DFT (r2SCAN) run on RhSr on amorphous ZrO2 (remark: a learned potential made the glass; this method failed a lab check: effective work function on HfO₂) finished: effective gate work function φ_m,eff = 3.556 eV